Within r2SCAN meta-GGA, Ti-site Y (Y_Ti) in Ti₂N (dititanium nitride) (space group #136) is found to have an atomic magnetic moment of yttrium of 0 Bohr magnetons, a defect relaxation volume of 10.4 Å^3 and a shortest yttrium-nitrogen distance of 2.21 Å.